Simulation summary

At the ωB97X-D3(BJ) level, gaseous Ir(EtCp)(CO)2⁺ (doublet, cation of: dicarbonyl(ethylcyclopentadienyl)iridium) shows a zero-point energy correction of 4.341 eV.